Relaxed structures from a DFT study of these cases:
- C on O's site with added H near the interface of amorphous Al2O3 on amorphous InGaZnO4
- C on O's site near the interface of amorphous Al2O3 on amorphous InGaZnO4

They can include metastable forms and reference structures, such as a clean host or a free molecule. Learned potentials proposed many of the starting structures, and made any amorphous part.

A periodic cell (Al52CGa20HIn20O157Zn20, charge +5), relaxed in r2SCAN:
271
Lattice="11 0 0 0 11 0 0 0 25.6374" pbc="T T T"
Ga 9.357 3.036 0.108
Al 0.631 0.767 0.194
O 0.316 10.011 0.248
In 2.001 3.557 0.343
O 7.441 9.027 0.348
Zn 3.738 0.604 0.825
O 8.979 4.79 0.801
Zn 6.437 10.516 0.779
O 1.258 7.735 1.049
In 3.307 7.686 1.025
Ga 7.11 4.727 1.114
In 10.818 6.036 1.08
O 5.915 6.337 1.129
O 6.23 2.982 1.191
In 9.365 8.991 1.155
O 3.152 2.33 1.622
O 3.411 9.728 1.729
O 9.445 2.362 1.907
C 5.042 6.737 1.933
Zn 1.503 9.781 1.906
O 0.746 0.812 2.023
O 1.003 4.553 2.101
O 5.494 0.266 2.231
Zn 0.187 2.765 2.526
Ga 6.008 1.973 2.641
O 9.819 7.252 2.616
O 8.971 10.38 2.627
O 7.188 4.769 3.002
O 5.075 6.636 3.195
Ga 10.489 0.199 3.284
Ga 2.987 2.043 3.449
Zn 8.548 3.186 3.389
Zn 8.612 6 3.612
O 1.655 6.767 3.624
O 0.551 9.584 3.578
In 4.44 10.031 3.651
O 7.342 1.786 3.861
O 4.762 2.581 3.885
Ga 1.638 4.905 3.884
Ga 0.142 7.778 3.91
O 1.504 2.951 4.044
O 6.305 9.216 4.042
Zn 5.471 4.641 4.098
O 2.97 0.382 4.204
In 7.701 10.792 4.389
O 9.591 4.383 4.495
O 3.48 4.886 4.51
Zn 3.423 6.867 4.563
O 10.274 1.233 4.755
O 3.361 8.75 5.027
Zn 1.802 10.027 5.055
O 7.995 6.688 5.354
Zn 0.027 3 5.54
In 6.336 7.856 5.542
Ga 5.641 2.214 5.601
O 6.333 3.95 5.724
O 1.061 4.896 5.744
O 10.822 7.82 5.669
O 6.255 0.507 5.821
O 8.936 9.968 5.813
In 8.503 4.667 6.267
O 4.814 6.682 6.251
In 2.83 3.939 6.396
O 4.05 2.189 6.592
O 1.033 10.578 6.734
In 9.987 0.53 6.831
Zn 0.462 6.363 6.808
In 9.044 8.093 6.799
O 9.593 2.751 7.04
O 1.39 2.485 7.059
Zn 2.69 0.81 7.165
In 3.752 8.229 7.192
Zn 5.666 5.207 7.501
O 9.648 6.09 7.543
O 6.914 8.608 7.509
O 4.083 10.266 7.49
O 1.782 7.603 7.684
In 6.328 10.764 7.752
O 3.968 4.395 8.047
O 7.429 4.461 8.035
Ga 0.871 9.233 7.99
O 8.37 0.38 8.262
O 10.138 8.869 8.498
O 5.998 1.816 8.573
In 8.015 2.53 8.615
Ga 4.335 2.628 8.611
In 0.239 3.064 8.743
O 10.893 0.953 9.028
O 3.281 1.098 9.158
Zn 8.662 5.462 9.202
O 5.805 6.113 9.27
O 4.15 8.259 9.27
O 1.861 9.688 9.487
Ga 3.824 10.131 9.504
O 9.503 3.75 9.722
Zn 2.153 7.545 9.736
In 6.299 8.102 9.667
O 5.771 10.303 9.804
Zn 1.512 0.553 10.01
O 1.666 3.858 9.999
Ga 9.944 7.895 10.125
O 8.245 7.096 10.187
In 9.351 0.167 10.26
O 4.519 3.379 10.412
Ga 4.649 5.252 10.38
O 0.393 6.85 10.377
Zn 6.012 1.246 10.552
O 7.892 1.68 10.602
O 3.126 6.319 10.836
Ga 2.862 2.983 11.211
O 9.646 9.358 11.203
O 2.095 1.389 11.595
In 1.147 5.258 11.607
O 3.429 9.488 11.679
In 9.115 2.946 11.755
Ga 4.224 7.506 11.936
O 5.394 5.92 12.029
Zn 7.469 6.381 12.022
O 5.884 8.471 12.005
O 10.102 0.971 12.098
O 5.173 1.218 12.244
O 10.999 3.529 12.335
O 8.149 4.665 12.419
Zn 5.008 10.331 12.489
O 2.758 4.152 12.608
Ga 0.762 1.347 12.838
Ga 9.754 9.045 13.019
O 8.291 7.828 13.232
Ga 2.243 9.236 13.171
O 0.495 8.369 13.281
Zn 4.322 4.841 13.417
O 3.184 7.517 13.408
O 0.359 5.661 13.528
Ga 5.983 2.024 13.645
O 7.869 2.209 13.686
O 1.42 10.835 13.733
Ga 6.68 8.496 13.805
O 5.88 3.824 13.954
Al 7.688 4.155 14.049
Al 10.937 4.028 14.094
O 6.268 10.264 14.087
O 0.396 2.229 14.412
Al 0.561 7.061 14.491
O 9.44 10.125 14.473
In 9.339 1.221 14.898
O 9.307 3.903 14.896
O 7.361 5.686 15.008
O 3.018 9.361 15.019
O 4.047 5.779 15.241
Al 3.537 7.62 15.232
O 5.657 7.705 15.219
O 5.333 1.532 15.354
O 10.15 7.374 15.493
Al 1.799 10.547 15.471
O 1.886 6.84 15.583
Al 6.194 0.025 15.684
O 2.98 3.443 15.719
O 0.625 4.306 15.846
Al 5.724 5.828 15.805
Al 8.611 6.597 15.931
Al 9.738 9.103 15.921
Al 2.364 5.117 15.954
Al 1.284 2.574 16.054
O 2.124 1.056 16.233
O 7.829 0.429 16.274
Al 4.528 2.841 16.333
O 8.113 8.348 16.266
O 0.348 9.81 16.29
O 10.419 2.021 16.662
Al 9.693 3.72 16.702
O 5.641 4.215 16.735
O 5.493 9.86 16.789
Al 6.456 8.316 16.902
O 8.882 5.319 17.162
O 3.84 7.781 17.183
O 7.997 2.983 17.284
O 6.555 6.485 17.373
Al 7.18 4.515 17.581
O 2.302 5.347 17.732
Al 4.088 9.426 17.744
O 2.622 10.26 17.707
Al 7.848 1.319 17.81
O 4.184 1.991 17.85
O 1.491 2.698 17.992
Al 0.874 9.7 17.996
Al 2.525 1.129 18.06
Al 2.632 6.987 18.224
O 1.22 8.005 18.433
O 10.33 3.758 18.494
Al 10.812 1.948 18.585
O 10.117 9.268 18.572
O 6.415 0.702 18.663
Al 1.201 4.364 18.738
O 6.723 8.614 18.681
O 0.777 0.34 18.765
O 9.232 1.03 18.862
Al 7.184 6.914 19.11
O 7.394 4.87 19.319
Al 9.384 5.134 19.298
O 8.945 6.916 19.262
Al 10.622 7.633 19.285
Al 4.97 1.664 19.405
O 0.21 5.797 19.494
O 4.485 9.508 19.53
Al 6.328 10.105 19.694
Al 9.465 10.485 19.674
O 3.487 6.843 19.78
O 3.182 1.021 19.897
O 2.257 4.199 20.22
O 0.486 2.11 20.389
O 5.745 3.005 20.44
O 5.961 6.573 20.375
O 7.96 10.22 20.492
Al 1.05 0.393 20.593
Al 4.763 7.913 20.604
Al 6.097 4.811 20.75
O 2.05 9.874 20.848
O 5.452 0.526 20.859
Al 3.727 10.593 20.905
O 9.522 4.809 21.043
Al 3.002 5.621 20.968
O 10.959 7.824 20.998
O 10.474 10.592 21.076
Al 1.5 3.091 21.391
Al 0.068 5.959 21.416
O 5.988 9.009 21.371
Al 6.364 1.848 21.704
Al 1.598 8.303 21.705
O 4.419 4.896 21.828
O 1.796 6.491 21.872
O 3.607 8.266 21.984
Al 7.429 9.641 22.034
O 8.091 2.229 22.068
Al 8.663 3.918 22.243
O 0.682 4.269 22.322
O 7.095 4.809 22.278
O 1.134 0.71 22.477
O 2.801 2.606 22.58
Al 10.89 10.499 22.766
O 3.846 10.993 22.789
O 6.98 0.157 22.988
Al 4.169 3.59 22.984
O 10.298 6.264 23.076
O 5.533 2.443 23.238
O 8.159 8.651 23.248
O 0.738 9.007 23.263
Al 2.546 1.024 23.355
Al 8.432 1.179 23.498
Al 4.18 8.14 23.609
Al 5.341 10.975 23.709
Al 10.911 4.749 23.757
Al 6.627 5.611 23.772
Al 9.252 7.366 23.832
O 9.78 0.207 23.869
O 9.437 3.789 23.852
O 5.469 6.94 23.875
O 5.401 9.317 24.298
Al 6.812 8.156 24.522
O 7.829 6.623 24.562
O 3.705 4.02 24.699
O 2.8 8.176 24.706
O 6.358 4.365 24.949
O 7.928 1.955 24.997
Al 0.954 8.503 24.98
O 2.276 0.868 25.084
Al 6.229 2.536 25.058
O 0.88 5.118 25.143
H 4.455 4.435 25.163
O 5.387 0.857 25.257
O 10.203 7.756 25.28
O 0.178 2.439 25.504

A periodic cell (Al52CGa20HIn20O157Zn20, charge +5), relaxed in r2SCAN:
271
Lattice="11 0 0 0 11 0 0 0 25.6374" pbc="T T T"
Ga 9.271 3.128 0.131
O 0.212 9.959 0.247
In 1.852 3.488 0.385
O 7.35 8.945 0.382
Zn 3.595 0.627 0.734
Zn 6.286 10.444 0.71
O 8.886 4.898 0.772
In 3.3 7.742 0.939
O 5.778 6.125 1.028
O 1.257 7.727 1
O 6.248 3.169 1.118
In 10.818 6.069 1.104
In 9.292 8.967 1.151
Ga 7.154 4.82 1.366
O 3.104 2.302 1.628
O 3.401 9.78 1.686
C 4.963 6.663 1.835
Zn 1.478 9.908 1.828
O 0.577 0.818 1.902
O 9.332 2.493 1.93
O 0.908 4.538 2.141
O 5.591 0.29 2.261
Zn 0.127 2.716 2.538
Ga 6.016 2.043 2.551
O 9.814 7.277 2.635
O 8.93 10.368 2.623
O 5.018 6.611 3.09
O 7.204 4.848 3.187
Ga 10.454 0.175 3.268
Ga 2.996 2.074 3.454
Zn 8.571 3.183 3.542
O 0.576 9.615 3.542
O 1.636 6.768 3.597
In 4.44 10.069 3.616
Zn 8.686 6.06 3.723
O 4.773 2.635 3.826
O 7.282 1.839 3.864
Ga 1.6 4.908 3.887
Ga 0.161 7.82 3.896
O 1.492 2.949 4.049
O 6.277 9.189 4.015
O 2.969 0.404 4.188
Zn 5.436 4.682 4.175
In 7.642 10.802 4.325
O 3.456 4.909 4.505
Zn 3.405 6.891 4.513
O 9.615 4.422 4.566
O 10.234 1.27 4.702
O 3.355 8.764 4.988
Zn 1.81 10.049 5.038
O 7.984 6.718 5.423
Ga 5.651 2.217 5.547
Zn 0.037 3.02 5.556
O 10.803 7.835 5.648
In 6.327 7.895 5.565
O 6.223 0.494 5.785
O 6.324 3.954 5.769
O 1.065 4.919 5.755
O 8.898 9.992 5.769
O 4.809 6.686 6.224
In 8.501 4.695 6.324
In 2.833 3.96 6.393
O 4.053 2.207 6.547
O 1.01 10.599 6.704
In 9.96 0.545 6.787
Zn 0.452 6.389 6.807
In 9.042 8.13 6.804
O 9.586 2.755 7.034
Zn 2.686 0.839 7.125
O 1.391 2.502 7.052
In 3.729 8.23 7.157
O 4.066 10.277 7.435
Zn 5.665 5.213 7.511
O 6.911 8.634 7.52
O 9.655 6.119 7.573
O 1.764 7.635 7.672
In 6.335 10.781 7.728
O 3.966 4.4 8.045
Ga 0.866 9.272 7.984
O 7.427 4.472 8.079
O 8.372 0.388 8.242
O 10.135 8.899 8.498
O 5.999 1.819 8.56
In 8.016 2.532 8.621
Ga 4.341 2.638 8.599
In 0.249 3.059 8.75
O 10.904 0.952 9.016
O 3.276 1.112 9.123
Zn 8.677 5.464 9.235
O 4.135 8.283 9.231
O 5.785 6.134 9.268
Ga 3.824 10.161 9.418
O 1.872 9.716 9.473
O 9.513 3.743 9.721
Zn 2.162 7.577 9.737
In 6.28 8.117 9.677
O 5.75 10.319 9.776
Zn 1.517 0.571 10.016
O 1.678 3.854 10
Ga 9.944 7.895 10.115
In 9.365 0.16 10.242
O 8.241 7.105 10.191
O 4.525 3.384 10.405
Ga 4.648 5.259 10.391
O 0.402 6.861 10.368
Zn 6.015 1.24 10.549
O 7.899 1.664 10.596
O 3.126 6.333 10.832
Ga 2.872 2.985 11.217
O 9.651 9.356 11.197
O 2.121 1.381 11.604
In 1.155 5.264 11.602
O 3.406 9.445 11.714
In 9.127 2.929 11.756
O 5.394 5.926 12.036
Zn 7.468 6.376 12.027
Ga 4.21 7.512 11.954
O 5.875 8.48 11.991
O 10.13 0.965 12.07
O 5.169 1.214 12.238
O 0.009 3.525 12.322
O 8.15 4.652 12.402
Zn 4.973 10.332 12.486
O 2.768 4.161 12.604
Ga 0.779 1.321 12.843
Ga 9.752 9.038 13.011
O 8.281 7.832 13.225
Ga 2.233 9.207 13.196
O 0.487 8.352 13.286
Zn 4.325 4.845 13.429
O 3.177 7.478 13.433
O 0.361 5.648 13.524
Ga 5.982 2.013 13.644
O 7.869 2.191 13.671
O 1.419 10.815 13.75
Ga 6.668 8.498 13.796
O 5.885 3.814 13.943
Al 7.693 4.144 14.035
Al 10.949 4.011 14.081
O 6.249 10.262 14.085
O 0.414 2.219 14.405
Al 0.56 7.042 14.495
O 9.447 10.132 14.457
In 9.335 1.228 14.91
O 9.314 3.871 14.876
O 7.366 5.678 14.987
O 3.001 9.332 15.042
O 5.657 7.696 15.216
O 4.051 5.763 15.261
Al 3.53 7.595 15.252
O 5.336 1.526 15.355
O 10.142 7.368 15.479
Al 1.79 10.527 15.492
O 1.878 6.815 15.596
Al 6.188 0.015 15.687
O 2.985 3.43 15.725
O 0.623 4.29 15.845
Al 5.734 5.815 15.802
Al 8.602 6.596 15.925
Al 9.736 9.099 15.893
Al 2.363 5.101 15.973
Al 1.294 2.559 16.055
O 2.13 1.039 16.24
O 7.827 0.412 16.276
Al 4.533 2.829 16.345
O 8.115 8.354 16.257
O 0.33 9.802 16.315
O 10.437 2.01 16.66
Al 9.725 3.721 16.686
O 5.658 4.2 16.733
O 5.484 9.848 16.79
Al 6.459 8.312 16.896
O 8.892 5.304 17.13
O 3.839 7.755 17.204
O 8.018 2.959 17.265
O 6.581 6.477 17.352
Al 7.209 4.49 17.562
O 2.313 5.325 17.747
Al 4.082 9.406 17.749
O 2.615 10.243 17.72
Al 7.85 1.304 17.814
O 4.189 1.968 17.856
O 1.508 2.69 17.994
Al 0.869 9.69 18.024
Al 2.53 1.112 18.066
Al 2.636 6.96 18.259
O 1.224 7.987 18.439
O 10.345 3.76 18.483
Al 10.819 1.955 18.583
O 10.14 9.271 18.642
O 6.422 0.676 18.674
O 6.736 8.598 18.674
O 0.771 0.347 18.771
Al 1.232 4.342 18.778
O 9.235 1.034 18.874
Al 7.2 6.896 19.089
O 8.965 6.893 19.242
O 7.423 4.846 19.296
Al 9.41 5.118 19.304
Al 10.633 7.617 19.298
Al 4.96 1.612 19.415
O 0.243 5.782 19.516
O 4.49 9.473 19.532
Al 6.335 10.072 19.707
Al 9.466 10.497 19.705
O 3.479 6.815 19.823
O 3.209 0.97 19.906
O 2.3 4.198 20.255
O 5.948 6.535 20.317
O 0.525 2.154 20.377
O 5.774 2.964 20.411
O 7.964 10.193 20.501
Al 1.04 0.43 20.587
Al 4.776 7.889 20.588
Al 6.107 4.777 20.7
O 1.972 9.879 20.824
O 5.484 0.453 20.881
Al 3.689 10.505 20.937
O 9.563 4.796 21.042
Al 3.034 5.598 21.043
O 10.953 7.805 21.012
O 10.425 10.68 21.141
Al 1.564 3.08 21.435
Al 0.091 5.945 21.434
O 6.031 8.934 21.375
Al 6.432 1.798 21.63
Al 1.568 8.314 21.701
O 4.478 4.883 21.895
O 1.82 6.51 21.915
O 3.594 8.394 21.921
O 8.123 2.244 22.07
Al 7.453 9.603 22.051
Al 8.654 3.956 22.237
O 7.12 4.858 22.191
O 1.169 0.782 22.434
O 0.712 4.253 22.357
O 2.913 2.632 22.588
Al 10.938 10.572 22.793
O 3.81 10.942 22.815
O 7.129 0.117 23.023
Al 4.318 3.592 23.148
O 10.287 6.249 23.082
O 5.502 2.108 23.168
Al 2.571 1.068 23.345
O 8.171 8.621 23.291
O 0.704 9.048 23.261
Al 8.497 1.232 23.524
Al 5.382 0.175 23.634
Al 6.403 5.632 23.622
Al 4.158 8.365 23.564
Al 10.901 4.733 23.77
O 5.368 7.068 23.827
O 9.395 3.816 23.855
Al 9.161 7.252 23.862
O 9.98 0.411 24.026
O 5.441 9.462 24.27
O 5.815 4.199 24.402
O 7.671 6.53 24.49
Al 6.757 8.161 24.49
O 2.775 8.321 24.665
O 3.465 3.917 24.769
O 2.102 0.878 25.037
O 7.887 2.012 24.988
Al 6.183 2.553 25.02
Al 0.895 8.499 24.964
O 0.807 5.121 25.182
O 5.32 0.914 25.307
H 4.165 4.354 25.277
O 10.123 7.702 25.291
O 0.046 2.492 25.513
Al 0.348 0.745 25.614

A periodic cell (Al52CGa20HIn20O157Zn20, charge +4, net moment 1 μB), relaxed in r2SCAN:
271
Lattice="11 0 0 0 11 0 0 0 25.6374" pbc="T T T"
Ga 9.363 3.02 0.108
Al 0.675 0.777 0.217
O 0.344 10.03 0.218
O 7.428 9.019 0.342
In 2 3.565 0.35
Zn 3.754 0.608 0.845
O 8.981 4.78 0.778
Zn 6.453 10.513 0.816
O 1.251 7.741 1.038
In 3.299 7.692 1.027
Ga 7.115 4.721 1.109
In 10.816 6.038 1.082
O 5.9 6.31 1.097
O 6.235 2.978 1.185
In 9.355 8.985 1.159
O 3.156 2.339 1.627
O 3.4 9.728 1.732
O 9.454 2.361 1.907
C 5.033 6.721 1.905
Zn 1.49 9.769 1.909
O 0.761 0.819 2.031
O 1.006 4.556 2.096
O 5.47 0.281 2.227
Zn 0.186 2.774 2.55
Ga 6.004 1.983 2.645
O 9.815 7.253 2.612
O 8.952 10.403 2.605
O 7.197 4.769 2.994
O 5.069 6.618 3.165
Ga 10.472 0.214 3.272
Zn 8.555 3.184 3.398
Ga 2.989 2.052 3.457
Zn 8.613 6.003 3.617
O 1.654 6.778 3.607
O 0.527 9.592 3.573
In 4.427 10.036 3.665
O 7.34 1.793 3.86
O 4.764 2.597 3.888
Ga 1.64 4.919 3.883
Ga 0.136 7.78 3.914
O 1.508 2.968 4.049
O 6.298 9.216 4.026
Zn 5.479 4.656 4.099
O 2.966 0.397 4.228
In 7.692 10.788 4.385
O 9.605 4.383 4.492
O 3.483 4.898 4.505
Zn 3.431 6.876 4.55
O 10.278 1.254 4.744
O 3.329 8.752 5.024
Zn 1.776 10.034 5.054
O 8.009 6.69 5.36
Zn 0.035 3.019 5.543
Ga 5.655 2.23 5.6
In 6.354 7.874 5.558
O 6.345 3.966 5.722
O 1.069 4.918 5.745
O 10.837 7.841 5.678
O 6.263 0.521 5.825
O 8.934 9.981 5.817
O 4.823 6.682 6.246
In 8.511 4.681 6.269
In 2.844 3.974 6.404
O 4.064 2.22 6.595
O 1.027 10.602 6.742
In 9.985 0.547 6.821
Zn 0.472 6.379 6.818
In 9.055 8.106 6.809
O 9.603 2.764 7.048
Zn 2.694 0.838 7.13
O 1.403 2.511 7.059
In 3.747 8.235 7.17
Zn 5.676 5.231 7.498
O 6.933 8.622 7.54
O 4.088 10.285 7.457
O 9.661 6.102 7.555
O 1.781 7.62 7.702
In 6.353 10.775 7.752
O 7.433 4.471 8.04
Ga 0.876 9.255 7.997
O 3.979 4.417 8.067
O 8.384 0.394 8.276
O 10.146 8.886 8.518
O 6.007 1.831 8.578
In 8.024 2.542 8.62
Ga 4.344 2.644 8.607
In 0.244 3.083 8.741
O 10.898 0.981 9.064
O 3.283 1.12 9.142
Zn 8.662 5.477 9.2
O 5.819 6.124 9.282
O 4.155 8.283 9.252
Ga 3.835 10.165 9.425
O 1.884 9.715 9.487
O 9.506 3.765 9.729
Zn 2.171 7.575 9.744
In 6.302 8.118 9.662
O 5.752 10.332 9.811
Zn 1.529 0.576 10.007
O 1.67 3.869 10.011
Ga 9.951 7.903 10.134
O 8.255 7.1 10.208
In 9.358 0.175 10.277
O 4.524 3.386 10.423
Ga 4.651 5.261 10.374
O 0.412 6.878 10.407
Zn 6.01 1.266 10.553
O 7.896 1.688 10.615
O 3.133 6.328 10.837
Ga 2.864 2.994 11.216
O 9.655 9.365 11.224
O 2.107 1.393 11.608
In 1.156 5.273 11.614
O 3.416 9.442 11.725
In 9.121 2.961 11.751
Ga 4.215 7.515 11.948
O 5.395 5.925 12.036
Zn 7.464 6.378 12.011
O 5.885 8.475 12.011
O 10.089 0.978 12.147
O 5.17 1.218 12.25
O 0 3.54 12.336
O 8.142 4.663 12.432
Zn 5.004 10.329 12.462
O 2.757 4.156 12.62
Ga 0.771 1.336 12.844
Ga 9.75 9.03 13.033
Ga 2.238 9.211 13.191
O 8.29 7.814 13.251
O 0.49 8.359 13.312
Zn 4.324 4.854 13.411
O 3.179 7.473 13.432
O 0.373 5.657 13.548
Ga 5.973 2.024 13.651
O 7.856 2.21 13.703
O 1.421 10.824 13.742
Ga 6.674 8.492 13.8
O 5.871 3.824 13.97
Al 10.944 4.024 14.094
Al 7.686 4.144 14.056
O 6.267 10.259 14.086
O 0.414 2.232 14.412
Al 0.564 7.052 14.517
O 9.439 10.111 14.488
In 9.342 1.21 14.874
O 9.313 3.896 14.896
O 7.364 5.667 15.028
O 3.014 9.342 15.032
Al 3.539 7.602 15.241
O 5.658 7.69 15.221
O 4.045 5.764 15.262
O 5.33 1.523 15.36
O 10.153 7.362 15.52
Al 1.8 10.536 15.475
O 1.886 6.831 15.614
Al 6.197 0.017 15.68
O 2.978 3.431 15.726
Al 5.723 5.811 15.81
O 0.623 4.298 15.861
Al 8.61 6.588 15.941
Al 9.737 9.095 15.938
Al 2.365 5.104 15.963
Al 1.285 2.564 16.054
O 2.126 1.045 16.236
O 7.832 0.421 16.268
Al 4.527 2.83 16.336
O 8.111 8.337 16.276
O 0.351 9.8 16.294
O 10.421 2.007 16.656
Al 9.701 3.709 16.698
O 5.639 4.201 16.748
O 5.494 9.852 16.786
Al 6.452 8.305 16.899
O 8.888 5.308 17.173
O 3.848 7.771 17.189
O 8 2.975 17.282
O 6.555 6.473 17.377
Al 7.182 4.503 17.582
O 2.309 5.332 17.74
Al 4.091 9.419 17.742
O 2.623 10.25 17.708
Al 7.851 1.309 17.803
O 4.181 1.978 17.852
O 1.491 2.687 17.993
Al 0.877 9.691 17.997
Al 2.523 1.118 18.061
Al 2.632 6.977 18.22
O 1.22 7.996 18.433
O 10.331 3.744 18.494
Al 10.812 1.936 18.582
O 10.113 9.257 18.56
O 6.418 0.694 18.657
Al 1.198 4.352 18.737
O 6.721 8.605 18.678
O 0.778 0.331 18.759
O 9.233 1.019 18.856
Al 7.181 6.905 19.109
O 7.392 4.859 19.319
Al 9.382 5.125 19.288
O 8.942 6.908 19.262
Al 10.62 7.622 19.279
Al 4.971 1.654 19.402
O 0.206 5.789 19.484
O 4.484 9.501 19.524
Al 6.329 10.096 19.692
Al 9.467 10.475 19.669
O 3.486 6.834 19.776
O 3.17 1.012 19.899
O 2.251 4.191 20.218
O 0.486 2.101 20.387
O 5.74 2.995 20.436
O 5.958 6.564 20.372
O 7.963 10.215 20.491
Al 1.062 0.387 20.588
Al 4.763 7.906 20.599
Al 6.092 4.802 20.748
O 5.445 0.518 20.846
O 2.054 9.862 20.842
Al 3.728 10.584 20.905
O 9.522 4.796 21.031
Al 2.999 5.613 20.963
O 10.957 7.814 20.99
O 10.49 10.578 21.055
Al 1.494 3.086 21.392
Al 0.062 5.95 21.413
O 5.989 9.005 21.355
Al 6.351 1.835 21.707
Al 1.597 8.295 21.701
O 4.416 4.887 21.819
O 1.792 6.484 21.864
O 3.608 8.255 21.978
Al 7.424 9.64 22.034
O 8.079 2.223 22.054
Al 8.659 3.908 22.233
O 0.677 4.267 22.319
O 7.095 4.805 22.27
O 1.133 0.701 22.479
O 2.799 2.604 22.573
Al 10.887 10.485 22.752
O 3.845 10.991 22.783
O 6.956 0.159 22.971
Al 4.164 3.589 22.986
O 10.283 6.255 23.066
O 5.525 2.442 23.233
O 8.141 8.633 23.239
O 0.744 8.998 23.247
Al 2.547 1.024 23.354
Al 8.417 1.172 23.484
Al 4.176 8.122 23.605
Al 5.331 10.962 23.721
O 9.73 0.155 23.814
O 9.434 3.773 23.836
Al 10.901 4.741 23.756
Al 6.632 5.601 23.77
Al 9.246 7.362 23.831
O 5.468 6.925 23.86
O 5.393 9.3 24.283
Al 6.803 8.145 24.521
O 7.827 6.615 24.564
O 3.701 4.037 24.69
O 2.798 8.165 24.696
O 6.361 4.351 24.936
O 7.931 1.944 24.988
Al 0.954 8.51 24.973
O 2.307 0.886 25.085
Al 6.232 2.526 25.058
O 0.869 5.116 25.137
H 4.455 4.442 25.156
O 5.397 0.849 25.256
O 10.204 7.769 25.264
O 0.18 2.425 25.481
